r²SCAN+rVV10 predicts that the reaction C2H5O* + H2O → EtOH + OH* at a full inhibitor layer of ethanol (bound by EtOH + OH* → C2H5O* + H2O; 4.7 per nm²) on OH-terminated amorphous Ta2O5 (4.7 OH nm⁻²) (supercell area of 1.27 nm²) (remark: one patch of a glass that a learned potential made; the slab has a lower form) has a length of the new O-Ta bond in the product of 1.90 Å.